{"compound": "Cs2Be2BrCl5", "space_group": "Cm", "method": "HSE06 hybrid DFT", "remark": "doubtful: it includes the strain energy of another functional's geometry", "energy of mixing from CsBeCl3 and CsBeBr3 in the C2/m structure [meV/atom]": 4.786}